Computed values

Within transition-state theory on rev-vdW-DF2//r²SCAN+rVV10, the reaction tBuCOOH → C5H10O2(CH3)* (in which the surface's Si-C bond parts, with what it took from the surface in brackets; tBuCOOH = pivalic acid) on methylated amorphous SiO2 (a model of SiOCH), with 2.8 Si-CH3 and 1.4 OH per nm² (1.45 nm² cell, gas at 10 Pa) (remark: this method missed its lab check on sticking probabilities; one patch of a glass that a learned potential made; the slab may have a lower form; with estimated vibrations) is found to have a log10 of the surface reaction rate constant relative to the adsorbed state, k in s⁻¹, T = 250 °C of -19.2.